Computed values

DFT (r2SCAN) run on CsRbSc6Hf8N16 (space group P2/m) finished: bulk modulus = 187 GPa